{"compound": "La3Te4", "space_group": "No. 12", "method": "r2SCAN", "formation energy [eV atom⁻¹]": -1.84}